First-principles data

MACE-MPA-0 (machine-learned potential) run on In2Cu2NiPdZr2 (P-4m2, tetragonal), Co_Ni, 1 in 4 finished: substitution energy E_sub = 0.5 eV
DFT (PBEsol) run on CoIr3Ru3 (R3m, rhombohedral), (11-20) surface plane, 4.0 Å film finished: magnetization M = 0.2 Bohr magnetons per atom
HSE06 hybrid DFT run on Zn3Cu2 (Fdd2, orthorhombic), (100) surface plane, 8.7 Å film finished: vacuum work function = 4.5 eV
r2SCAN meta-GGA run on Ni5Fe (P4/mmm, tetragonal), (110) surface plane, 3.5 Å film finished: vacuum work function = 4.9 eV
r2SCAN+SOC run on PdAu3 (Pmm2), neutral H interstitial, 32-atom cell finished: electronic density of states near the Fermi level (within about 0.4 eV) = 0.327 states/eV per atom
r2SCAN meta-GGA run on SnAgAu4 (C2/m, monoclinic) finished: volume = 18 Å^3/atom
HSE06 hybrid DFT run on AlMoNbTi (P4mm, tetragonal), (110) surface plane, 9.2 Å film finished: electronic density of states near the Fermi level (within about 0.2 eV) = 0.556 states/eV per atom
r2SCAN+SOC run on MAX-phase GaTi2C, vanadium incorporated on the titanium sublattice, 1 in 16 finished: electronic density of states near the Fermi level (within about 0.4 eV) = 0.353 states/eV per atom
r2SCAN meta-GGA run on Y3LaCa3Te8 (R-3m, rhombohedral) finished: a-axis length = 8.823 Å, c = 21.91 Å
DFT (PBEsol) run on ZnCaBaSb2 (Cmc21, orthorhombic), Bi_Sb (8-fold site), 1 in 12 finished: calculated occupied-unoccupied gap = 0.000 eV
PET-OMat-S (machine-learned potential) run on BiGaPd2Ti2 (I-42d, tetragonal) finished: enthalpy of formation = -0.4 eV atom⁻¹
r2SCAN+rVV10 run on NiY6I10 (P-1, triclinic) finished: calculated maximum bandgap in the neighbourhood of the Fermi energy = 1.723 eV, calculated occupied-unoccupied gap = 0.705 eV
r2SCAN+SOC run on protactinium diphosphide (P4/nmm, tetragonal), W_Pa, 1 in 8 (remark: doubtful: it includes the strain energy of another functional's geometry) finished: substitution energy E_sub = 4.2 eV
HSEsol run on HgBa2Sb2 (Cmc21, orthorhombic), (100) surface plane, 4.9 Å film finished: ionization potential = 3.1 eV
PBEsol+SOC run on Mg3MnN3 (P-3) finished: largest single-site spin moment (m_max) = 1.656 μB, maximum absolute local orbital moment = 0.000 μB
MACE-MPA-0 (machine-learned potential) run on Ca3AgGa3Sn2 (P-62m) finished: volume = 24 Å^3/atom
r2SCAN meta-GGA run on Ge9C (Imm2, orthorhombic), (100) surface plane, 7.7 Å film finished: ionization potential = 4.7 eV
PBEsol+D3(BJ) run on Zn2Mg6Se5STe2 (Fmm2, orthorhombic) (remark: doubtful: it includes the strain energy of another functional's geometry) finished: E_mix (ref. Mg3ZnSe3Te and Mg3ZnS3Te, both Pmm2) = 0.249 meV/atom
r2SCAN meta-GGA run on 1T-vanadium(IV) sulfide, Al_V, 1 in 9 finished: electronic density of states near the Fermi level (within about 0.4 eV) = 0.450 states/eV per atom, spin polarisation in the vicinity of the Fermi level = 68.11 %, cell spin magnetic moment = 7.165 μB, largest single-site spin moment (m_max) = 1.123 μB
rVV10 run on Sn2NiF6 (P-3) finished: reciprocal of the direction-averaged inverse hole effective mass = 3.110 m₀, largest single-site spin moment (m_max) = 1.675 μB
r2SCAN meta-GGA run on ZnHgSeTe (P-4m2, tetragonal), Ga_Zn (next to 4 Se), 1 in 8 finished: a-axis length = 4.346 Å, c = 12.35 Å, average bond length at the dopant site (4 nearest neighbors) = 2.537 Å, change in average atomic volume = 1.235 %
PET-OMat-S (machine-learned potential) run on LaGaSe2 (C2), neutral Ga vacancy, 32-atom cell, from the pure elements finished: defect formation energy = 0.3 eV
DFT-LDA run on AgTe3I (Pmna, orthorhombic), S_Te (3-fold site), 1 in 24 (remark: doubtful: it includes the strain energy of another functional's geometry) finished: substitution energy E_sub = -0.2 eV
HSE12s run on 2H-CuScO2, Pt_Cu, 1 in 8 finished: calculated maximum bandgap in the neighbourhood of the Fermi energy = 1.727 eV, calculated occupied-unoccupied gap = 0.605 eV, cell spin magnetic moment = 1 μB, largest single-site spin moment (m_max) = 0.328 μB [measured: undoped CuScO2 (phase not stated): band gap 3.5 eV]